Calculated properties

[LDA] In2S3 monolayer (α-In2Se3 prototype), ε_biaxial = -4%, homogeneous +P to −P switching, clamped cell (remark: not checked against measurements): switching barrier = 6.66 meV per 5-atom cell